First-principles data

Q: What does PBE0 give for α-Ge3N4?
A: The calculated minimum direct band gap is 4.705 eV.

Q: What does HSE06@PBE give for MgCd2S3 [P63mc] (-1% biaxial strain in the (10-10) plane)?
A: The calculated minimum direct band gap is 2.570 eV.

Task: estimate the PBE result for Ge2C [P-3m1].
Answer: electronic density of states near the Fermi level (within about 0.2 eV) 0.209 states/eV per atom

Task: estimate the revPBE result for alpha-quartz SiO2 (-3% biaxial (0001) strain at constant perpendicular cell length).
Answer: strain-induced change in total energy 5.795 meV atom⁻¹ and half-trace of the in-plane stress tensor (compression negative) -2.502 GPa

Task: estimate the HSE06 result for HfGeO4 [P-4m2].
Answer: calculated minimum direct band gap 2.449 eV

Task: estimate the r²SCAN+D4 result for β-InSe [P63/mmc] (+1.6% biaxial strain in the (0001) plane, other dimensions held).
Answer: lowest zone-centre optic mode frequency (negative when imaginary) 14.89 1/cm

Task: estimate the SevenNet-l3i5 (machine-learned potential) result for In3PAs2 [I-4m2].
Answer: lowest zone-centre optic mode frequency (negative when imaginary) 54.08 1/cm

Q: What does PBEsol give for ScNiP [F-43m]?
A: The mean atomic volume is 15 Å³/atom.

Q: What does PBE give for MnFeAs2O6 [Cm]?
A: The magnetic moment per atom is 0.8 μB/atom.

Task: estimate the PBE+U result for Pb3V2O7 [Ccce].
Answer: largest atomic spin magnetic moment 1.010 μB

Q: What does rSCAN give for BAlAsSb [P3m1]?
A: The mean atomic volume is 21 Å³/atom.

Q: What does MS2 give for TiGeO4 [Pmn2_1] (in the SnGeO4 lattice)?
A: The orientationally averaged effective hole mass (harmonic average) is 1.702 m_e.

Q: What does SevenNet-l3i5 (machine-learned potential) give for GeTeO4 [Cmmm]?
A: The mean atomic volume is 12 Å³/atom.

Q: What does LDA give for ZrPtS2Se2 [P-3m1] (remark: doubtful: the gap is so narrow that the bands may be crossed or inverted)?
A: The calculated minimum direct band gap is 0.665 eV.

Task: estimate the MACE-MPA-0 (machine-learned potential) result for ScSi2NbO8 [I-4m2].
Answer: C44 78.53 GPa, Poisson's ratio ν_H in the Hill approximation 0.310, polycrystalline longitudinal elastic wave velocity v_l 8.743 km s⁻¹, polycrystalline shear wave velocity 4.587 km s⁻¹ and Debye temperature Θ_D from the average sound velocity 690.2 K

Task: estimate the PET-OMAD-S (machine-learned potential) result for Si2GeSn [P3m1] (+1.5% biaxial strain in the (0001) plane).
Answer: strain-induced change in total energy 4.488 meV atom⁻¹ and half-trace of the in-plane stress tensor (compression negative) 1.982 GPa

Task: estimate the PET-OMAD-S (machine-learned potential) result for Ti4GeC3 [P-43m].
Answer: mean atomic volume 15 Å³/atom

Task: estimate the PET-OMat-S+D3(BJ) (machine-learned potential) result for Hf2TiSiO8 [I-4m2] (+2% biaxial strain in the (001) plane).
Answer: mean atomic volume 12 Å³/atom

Task: estimate the r2SCAN result for HfSSe [P2/m] (+3% biaxial strain in the (100) plane).
Answer: calculated minimum direct band gap 1.042 eV

Task: estimate the PBE result for Ruddlesden-Popper Sr2TiO4 (+2% biaxial (110) strain at constant perpendicular cell length) (remark: doubtful).
Answer: orientationally averaged effective hole mass (harmonic average) 1.564 m_e

Task: estimate the HSE06@PBE result for Ag2ZnSnS4 [Pmn2_1].
Answer: calculated minimum direct band gap 1.384 eV

Task: estimate the PBEsol result for Li4Fe3NiO8 [R-3m] ((0001) biaxial strain, ε = -2.4%).
Answer: a-axis lattice constant 5.503 Å, cell length c 14.32 Å, crystal density 5.069 g/cc, average nearest-neighbor distance ⟨d_NN⟩ 1.947 Å, minimum distance from Ni to its nearest neighbors 1.963 Å and longest Ni–X distance (X = first-shell neighbor) 1.963 Å

Task: estimate the optB88-vdW result for Ti2Ta3Nb3C4 [P3m1] (-0.5% [0001] uniaxial strain).
Answer: calculated electronic band gap 0.0 eV

Q: What does PBE give for NbSiCSn [P3m1]?
A: The formation enthalpy is 0.5 eV atom⁻¹.

Task: estimate the PBE result for BVO4 [I-4] (under 6 GPa).
Answer: calculated electronic band gap 2.8 eV

Task: estimate the LDA result for WNbS2Te2 [P-6m2].
Answer: electronic density of states near the Fermi level (within about 0.2 eV) 0.655 states/eV per atom

Task: estimate the PBE result for TiMo [Cmmm] (+0.5% uniaxial strain along [010]).
Answer: electronic density of states near the Fermi level (within about 0.2 eV) 1.204 states/eV per atom, ⟨v_F⟩ 4.403 10⁵ m/s, strain-induced change in total energy 0.114 meV atom⁻¹ and uniaxial stress σ (positive in tension) 0.765 GPa

Task: estimate the r2SCAN result for Sc2YInO6 [R3] ((0001) biaxial strain, ε = +0.5%).
Answer: a-axis lattice constant 5.525 Å, cell length c 14.42 Å, crystal density 5.091 g/cc, average nearest-neighbor distance ⟨d_NN⟩ 2.100 Å, minimum distance from Sc to its nearest neighbors 2.068 Å and longest Sc–X distance (X = first-shell neighbor) 2.215 Å

Q: What does GLLB-SC give for Ga5AlP6 [Cm] (+2% biaxial strain in the (001) plane, other dimensions held)?
A: The orientationally averaged effective hole mass (harmonic average) is 0.263 m_e.

Q: What does LDA give for KLi2BN2 [I4/mmm]?
A: The a-axis lattice constant is 3.827 Å, the cell length c is 8.993 Å, the crystal density is 2.315 g/cc and the average nearest-neighbor distance ⟨d_NN⟩ is 1.826 Å.

Q: What does PET-OMAD-S (machine-learned potential) give for PdCo2Si6 [P-3m1]?
A: The mean atomic volume is 13 Å³/atom.

Task: estimate the PBE0@PBE result for ordered InTe0.5Se0.5 [R3m] ((0001) biaxial strain, ε = -3%).
Answer: calculated minimum direct band gap 1.622 eV